DFT results

formula & space group & theory & result \\
\hline
Cs3PrN2 & Ibam & r2SCAN & ρ 5.25 g/cm³; energy above the convex hull of competing phases 430 meV atom⁻¹; total DOS at the Fermi energy 0.04 per eV per atom \\
NiOs$_2$O$_6$ & P4$_2$/mnm, tetragonal & r2SCAN+U & ρ 9.24 g/cm³; energy above the convex hull of competing phases -50 meV atom⁻¹ \\
SrCoMnN$_2$ & P-1, triclinic & r2SCAN & ρ 5.68 g/cm³; cohesive energy (E$_{coh}$) 4.40 eV atom⁻¹; total DOS at the Fermi energy 0.19 per eV per atom \\
Cr$_2$Si$_5$O$_{12}$ & P-1, triclinic & r2SCAN+U & ρ 2.53 g/cm³; energy above the convex hull of competing phases 71 meV atom⁻¹ \\
Sn$_2$RuSe$_6$ & R-3, rhombohedral & r2SCAN+rVV10 & ρ 5.95 g/cm³; energy above the convex hull of competing phases 217 meV atom⁻¹; cohesive energy (E$_{coh}$) 3.58 eV atom⁻¹ \\
Nb$_6$Mn$_6$BeSi$_3$As$_2$ & P2$_1$/m, monoclinic & r2SCAN & ρ 7.36 g/cm³; energy above the convex hull of competing phases 1 meV atom⁻¹; cohesive energy (E$_{coh}$) 5.05 eV atom⁻¹; total DOS at the Fermi energy 0.35 per eV per atom \\
WSb$_2$Se$_5$ & P1, triclinic & r2SCAN+rVV10 & ρ 6.36 g/cm³; energy above the convex hull of competing phases 41 meV atom⁻¹; cohesive energy (E$_{coh}$) 3.81 eV atom⁻¹ \\
SrLaCuN$_2$ & I4$_1$/amd, tetragonal & r2SCAN & ρ 5.92 g/cm³; energy above the convex hull of competing phases -21 meV atom⁻¹; cohesive energy (E$_{coh}$) 4.80 eV atom⁻¹ \\